Calculated properties

optB86b-vdW run on CaAuBi (P6₃mc), biaxially strained by +3% in the (0001) plane, cell otherwise fixed finished: density of electronic states g(E) within roughly 0.2 eV on either side of the Fermi level = 0.187 states/eV per atom, strain-induced change in total energy = 21.17 meV/atom, mean in-plane normal stress in the tension-positive convention = 3.995 GPa